DFT results

Eu2BiS4 (Pnma), (101) surface, ending in S over Bi and Eu by r²SCAN -> sphere-integrated magnetic moment of the topmost europium atoms 6.56 μ_B
V₃Zn₂ (I4/mmm, tetragonal), (103) slab, V termination above Zn, V and Zn by r²SCAN -> sphere-integrated magnetic moment of the topmost vanadium atoms 1.50 μ_B
manganese carbodiimide (MnCN₂) (R-3m, rhombohedral), (11-20) slab, MnCN₂ termination above MnCN₂ by r²SCAN -> sphere-integrated magnetic moment of the topmost manganese atoms 3.89 μ_B
Li₄Ce₃Ge₄ (Immm, orthorhombic), (011) slab, LiCe termination above Ge by r²SCAN -> sphere-integrated magnetic moment of the topmost cerium atoms 0.95 μ_B
YMn₂Si₂ (I4/mmm, tetragonal), (103) slab, Mn termination above Si by r²SCAN -> sphere-integrated magnetic moment of the topmost manganese atoms 3.56 μ_B
Mn₂CoIn (Imm2, orthorhombic), (010) slab, Mn₂CoIn termination above Mn₂CoIn by r²SCAN -> sphere-integrated magnetic moment of the topmost manganese atoms 4.01 μ_B, sphere-integrated magnetic moment of the topmost cobalt atoms 1.56 μ_B
delafossite PdCrO₂, (01-12) slab, O termination above PdCr by r²SCAN -> sphere-integrated magnetic moment of the topmost chromium atoms 2.26 μ_B
Ba2FeTaO6 (Fm-3m), (110) surface, ending in half a plane of O over Ba2FeTaO2 by r2SCAN+U -> sphere-integrated magnetic moment of the topmost iron atoms 3.70 μ_B
GdPd₂Si (Pnma, orthorhombic), (100) slab, Gd termination above Si by r²SCAN -> sphere-integrated magnetic moment of the topmost gadolinium atoms 7.08 μ_B
EuSi6 (Cmcm), (110) surface, ending in 2 Si over 2 Si and Eu by r²SCAN -> sphere-integrated magnetic moment of the topmost europium atoms 6.85 μ_B
La3Ni2O7 (Cmcm), (100) surface, ending in O over La by r²SCAN -> sphere-integrated magnetic moment of the topmost nickel atoms 1.23 μ_B
FeNi3 (P63/mmc), (10-10) surface, ending in FeNi over 2 Ni by r²SCAN -> sphere-integrated magnetic moment of the topmost iron atoms 3.24 μ_B, sphere-integrated magnetic moment of the topmost nickel atoms 0.88 μ_B